Simulation summary

Within optB88-vdW, trigonal hafnium tin selenide HfSnSe4 in P-3m1 (+1.6% (0001) biaxial strain) (remark: doubtful: the gap is so narrow that the bands may be inverted) is found to have a hole mass (harmonic mean over directions) of 0.460 m_e.

trigonal Sr3SiSe in P3m1 (P = 2 GPa) was studied in GLLB-SC, where its hole mass (harmonic mean over directions) equals 0.667 m_e.

monoclinic ordered In0.75Ga0.25P in Cm (+0.75% (001) biaxial strain) was studied in PBE, where its hole mass (harmonic mean over directions) equals 0.134 m_e, its energy relative to the unstrained cell equals 0.936 meV/atom and its mean in-plane stress, positive in tension equals 0.829 GPa.

Within r2SCAN, orthorhombic Ge3Pb5O8 in Imm2 is found to have a hole mass (harmonic mean over directions) of 1.758 m_e.

orthorhombic ordered In0.5Al0.5P0.5As0.5 in Pmm2 was studied in PBE, where its hole mass (harmonic mean over directions) equals 0.189 m_e.

hexagonal scandium thallium sulfide ScTlS2 in P6_3/mmc ([0001]–[1-100] shear strain: +3.6%) was studied in PBEsol, where its hole mass (harmonic mean over directions) equals 0.304 m_e, its energy relative to the unstrained cell equals 2.697 meV/atom and its shear stress equals 1.068 GPa.

Within BLYP, K2NiF4-type Sr2ZrO4 (-3% (001) biaxial strain) is found to have a hole mass (harmonic mean over directions) of 1.473 m_e, an energy relative to the unstrained cell of 22.57 meV/atom and a mean in-plane stress, positive in tension of -7.928 GPa.

monoclinic HfGe3Si2N8 in Pm was studied in PBEsol (remark: doubtful), where its hole mass (harmonic mean over directions) equals 1.550 m_e.